DFT results

compound & functional & remark & migration barrier of the Ti_Ru–V_Ru complex [eV] \\
\hline
Ti diffusion in the Ru bulk & rev-vdW-DF2 & the same calculation in r2SCAN missed its lab check & 2.22 \\